1. In4AsN2Sb (space group Pmm2): PET-MAD-S 1.6 (machine-learned potential) (remark: doubtful: the cell and its end members may not have kept one structure) ΔH_mix relative to In4As3Sb (Pmm2) and In4N3Sb (Pmm2) 116.0 meV/atom